{"formula": "NiZnP(100) surface", "sg": "P4/nmm", "case": "no spin", "xc": "DFT (r2SCAN)", "work function Φ [eV]": 4.8}